First-principles data

At the DFT-PBEsol level, the (112̄0) surface plane of SiGe in R3̄m, #166 (hydrogen-terminated film, 5.9 Å thick) shows a film thickness t between the outermost non-hydrogen atom centers of 3.959 Å and a shortest distance between non-H atoms of 2.350 Å.